| compound | symmetry | case | functional | remark | total spin moment per cell [Bohr magnetons] |
|---|---|---|---|---|---|
| L12 CrPt3 | Pm-3m | Hf substituting for Pt, 1 in 24 | HISS | doubtful | 31.95 |